Calculated properties

Bi₂Ge₃O₉ (P6₃/m, #176); r2SCAN+rVV10; E_f -1.70 eV atom⁻¹
CaMg₁₄CoO₁₆ (Pmmm, #47); r2SCAN+U; max. atomic moment 2.55 μB; magnetization 0.00 T; energy change from FM to the most stable non-FM ordering -36 meV per magnetic atom
Rb₄W₄O₁₃ (Cmcm, #63); r²SCAN; compression modulus 115 GPa
Co₂Ni₂Cu (I4/mmm, #139); r²SCAN; net magnetization 0.98 μ_B/atom
Ag₃₁SbO₁₆N₁₆S₈ (P1, #1); r2SCANh; E_f -0.03 eV atom⁻¹
Pb7PdCr8O32 (P1); r²SCAN; compression modulus 40 GPa
BaTaN₂ (P2₁/m, #11); r2SCAN+rVV10; theoretical density 8.67 g/cm³; atomization energy per atom 6.30 eV atom⁻¹; electronic density of states at the Fermi level N(EF) 0.302 per eV per atom
C11b TaNi₂, (112) surface, spin-paired calculation; PBEsol; workfunction 3.91 eV